SiTe (space group Cmc2₁), starting from the P21 structure | r²SCAN+rVV10 | volume per atom: 29 Å3/atom
LiGaC4N4 (space group P-43m) | DFT-PBEsol | volume per atom: 21 Å3/atom